Computed values

At the r2SCAN level, Sc5OsPd4 (#123) shows a computed band gap of 0.00 eV.
At the PET-MAD-S 1.6 (machine-learned potential) level, BeHg3Se2Te2 (#25) shows a bulk modulus of 47 GPa.
According to PBEsol, SnSeTe (#12) ((100)-plane biaxial strain: -1%) (remark: doubtful: the average over energy may be far from the value at the Fermi level itself, and can even change the other way) has a density of states within about 0.2 eV of the Fermi level of 0.432 states/eV per atom.
According to rVV10, C10H12N2S4 (#2) has a formation energy of -0.12 eV per atom.